Computed values

Zr migration along the Σ5 (210)[001] symmetric tilt grain boundary in fcc Cu by RPBE (remark: the same calculation in r2SCAN missed its lab check) => migration barrier of the pair of substitutional Zr and a vacancy on Cu sites (along [001]) 1.43 eV, migration barrier of the Zr interstitial or interstitialcy (along [1-20]) 1.34 eV